Calculated properties

r2SCAN+U run on delafossite CuFeO2 (R-3m) finished: enthalpy of formation = -1.26 eV per atom [lab value: formation enthalpy -127.3 kcal/mol, or -1.38 eV/atom (single crystal, 298 K)]
r2SCAN+U run on Cr3F7 (P-1) finished: enthalpy of formation = -2.79 eV per atom